## amorphous oxide with a metal composition of In:Ga:Zn = 2:1:2, Zn atom (neighbours O at 1.89, 2.00, 2.01 and 2.13 Å; nearest metal Zn at 2.99 Å; 3.56 Å from the defect) at interstitial H (charge +1; as a hydroxyl; nearest metals Ga at 2.3 Å, Zn at 2.5 Å, In at 2.5 Å, Ga at 2.6 Å and Zn at 2.9 Å)
DFT (r2SCAN) results
remark: not checked against measurements; a learned potential made the glass; without the cell's charged background, about 0.2 eV higher per unit of positive charge; with the core hole its sign may differ
Zn 1s BE shift (initial state only) vs. mean Zn BE of the defect-free film: 0.17 eV
initial-state Zn 1s core-level shift (CLS) from the same atom's binding energy in the pristine structure: 0.32 eV

## gas-phase reaction Hf(CH3O)3Cp + SiH3OH → Hf(OSiH3)(CH3O)3 + CpH, second reactant: a molecular model of a lone silanol, in its smallest model; surface modeled: silica
ωB97M-V//ωB97X-D3(BJ) results
κ_Eckart (highest TS, 100 °C): 2.7
κ_Eckart (highest TS, 200 °C): 1.8
κ_Eckart (highest TS, 300 °C): 1.5
κ_Eckart (highest TS, 400 °C): 1.3

## bare Si(100), with buckled dimers (p(2×2)), C atom (in C4H10Ga; bonded to 2 H, C and Ga; one of 2 alike) of reacted GaEt3 (split into C4H10Ga (on Si) and C2H5 (on Si)), coverage 0.85 per nm²
PBEsol ΔSCF on r2SCAN+rVV10 geometries results
remark: not checked against measurements; other products may be lower
core-level C 1s binding-energy shift (relative to C bonded to 2 H, C and Ga in gaseous GaEt3): -0.80 eV

## bare Ru(0001), Ru atom (in O3Ru; bonded to 3 O, and to 2 Ru of the surface) of the adsorbed product of the step RuO4 → RuO3* + O*, coverage 0.99 per nm²
r2SCAN on r2SCAN+rVV10 geometries results
remark: the product may have lower forms
net Bader charge of the ruthenium atom in the ground state: 1.23 e
net Bader charge of the core-ionized ruthenium atom, core-hole charge included: 0.83 e
adsorbate Bader electron gain in the core-hole state (overstates charge transfer): 1.14

## amorphous Si3N4 with 4.3 NH2 and 4.3 NH per nm², reaction [C5H7O2]* + Ru(C6H6)(chd) → [C5H7O2]Ru(C6H6)* + chd (Ru(C6H6)(chd) = (benzene)(1,3-cyclohexadiene)ruthenium) at a full inhibitor layer of acetylacetone (enol) (bound by Hacac + NH2* → C5H7O2* + NH3; 3.4 per nm²), 1.16 nm² cell
rev-vdW-DF2//r2SCAN+rVV10 results
remark: not checked against measurements; its edge-sharing tetrahedra may be unusually reactive; one patch of a glass that a learned potential made; the slab has a lower form
overall reaction energy, separated reactants to separated products: 2.74 eV

## hydroxylated m-ZrO2(-111) surface (4.5 bridging OH/nm²), reaction O-[C4H12NSi]* + Hf(NMe2)4 → O-Hf(NMe2)3* + [C4H12NSi]NMe2* (Hf(NMe2)4 = tetrakis(dimethylamido)hafnium) at a full inhibitor layer of bis(dimethylamino)dimethylsilane (bound by SiMe2(NMe2)2 + H* → SiC4H12N* + C2H7N; 2.3 per nm²), less one molecule per cell,, A = 1.33 nm², P = 10 Pa
transition-state theory on r2SCAN+rVV10 results
remark: not checked against measurements; an unconfirmed saddle; with estimated vibrations
log10(A / s⁻¹) for the reaction from the adsorbed state at 250 °C: 13.1
log10(k/s⁻¹) from the adsorbed state at 250 °C: -23.6

## HZO (HfZrO4) (space group #7), pair made of a C dopant on an O site and a N dopant on an O site, ordered alloy, ground-state structure in each charge state
hybrid DFT (HSE06) results
remark: not checked against measurements
ΔE_form at ε_vol = -1.5% (hydrostatic), q = +1, EF at VBM: 114 meV
ΔE_form at ε_vol = +1.5% (hydrostatic), q = +1, EF at VBM: -126 meV
E_form(ε_biax = -2%) − E_form(ε_biax = 0), (001) plane, q = +1, EF = EV: 596 meV
E_form(ε_biax = +2%) − E_form(ε_biax = 0), (001) plane, q = +1, EF = EV: -618 meV
change in defect formation energy at -1% strain under uniaxial stress along [100], charge state +1, Fermi level at the VBM: 132 meV
change in defect formation energy at +1% strain under uniaxial stress along [100], charge state +1, Fermi level at the VBM: -136 meV

## pair of neutral H and Os atoms in vacuum, lowest state found, impact parameter b = 0, vs. Ecm
scalar-relativistic Hartree-Fock results
remark: not checked against measurements
minimum internuclear distance at a collision energy of 300 eV: 0.3728 angstrom
minimum internuclear distance at a collision energy of 1000 eV: 0.2238 angstrom
minimum internuclear distance at a collision energy of 3000 eV: 0.1301 angstrom

## HfO2/Ge(001), Ge atom (bonded to 1 O at 1.76 Å and 3 Ge at 2.46 to 2.48 Å; 0.6 Å into the Ge from the interface) in a stack
hybrid DFT (HSE06) results
remark: one small model of the interface
Ge IAO charge (ground state): 0.52 e

## gas-phase dissociative ionization e⁻ + SiH(OEt)2 → SiH(OEt) + OEt⁺ (rearranged) + 2 e⁻
CCSD(T)//ωB97X-D3(BJ) results
remark: not checked against measurements
thermochemical onset at 0 K: 9.64 eV

## Pd2B (space group #58)
PBEsol + Boltzmann transport results
remark: the same calculation in r2SCAN missed its lab check
ρph along the a axis at 673 K: 23.9 μΩ-cm
b-axis phonon-limited resistivity at 673 K: 17.7 μΩ-cm
phonon-limited electrical resistivity along c at 673 K: 54.1 μΩ-cm
ρph,avg at 673 K (average over directions): 25.7 μΩ-cm

## α-quartz silica, H interstitial, net magnetization 0 μB (q = +1), 1 μB (q = 0)
HISS results
remark: one charge is never the lowest (negative U); one vibration describes it poorly; from an extrapolated curve; such barriers missed their lab check, and real ones can be far lower
Eb,n (classical, CC diagram, q = +1 before capture): 0.28 eV
Eb (Marcus), electron capture, q = +1: 0.25 eV
Marcus barrier height for hole trapping at the defect with charge 0: 0.09 eV